Simulation summary

We ran r²SCAN+rVV10 on a cluster of 6 Ti atoms on the bare monoclinic HfO2(-111) surface (lowest form found, unreacted with the surface) (remark: this method missed its lab check; rests on an intact structure that is metastable against reacting with the surface) and found that its Eb = [n E_adatom/slab − E_cluster/slab − (n − 1) E_slab]/n is 1.03 eV, its energy cost of splitting off one atom as an isolated adatom is 1.80 eV, its excess energy per atom relative to the bulk metal is 1.06 eV, its energy released per atom on forming the adsorbed cluster from free gas-phase atoms (positive if exothermic) is 3.82 eV, its splitting energy into 4-atom + 2-atom adsorbed clusters is 2.01 eV and its splitting energy into 3-atom + 3-atom adsorbed clusters is 1.76 eV.